Simulation summary

Q: What does PBE give for As substituting for Sb in InGaPSb [Pmm2] (1 in 8)?
A: The calculated ε(lowest unoccupied) − ε(highest occupied) is 0.000 eV.

Task: estimate the PBEsol result for a neutral Y-on-Ga antisite defect in YGa3 [P6_3/mmc, no. 194] (periodic cell with 24 atoms).
Answer: average outward movement of the atoms coordinating the defect site 0.040 Å and greatest distance moved by any host atom 0.320 Å

Task: estimate the PBE result for ordered Ta0.5Nb0.5N [P-6m2, no. 187].
Answer: lowest ω_opt(Γ) (< 0 if imaginary) 141.6 cm^-1

Task: estimate the PBEsol result for a neutral vacant Mg site (site 2 of 2) in ordered Mg0.6Zn0.4O [R-3m, no. 166] (pure-element reservoirs, 40-atom supercell).
Answer: ΔEf 7.78 eV

Task: estimate the PBE result for ordered Ge0.5Si0.5O2 [C222_1, no. 20].
Answer: calculated minimum vertical band gap 4.244 eV

Q: What does LDA give for the (11-20) surface of B2AsSb [R3m] (7.0 Å film)?
A: The EA is 4.96 eV.

Q: What does MACE-MPA-0 (machine-learned potential) give for ZrGeTe(100) [P4/nmm, no. 129] (5.8 Å thick film)?
A: The surface energy is 1.11 J/m².

Task: estimate the PBEsol result for the (110) surface of BaCaSi4 [C2221] (19.5 Å film).
Answer: calculated VBM–CBM gap 0.00 eV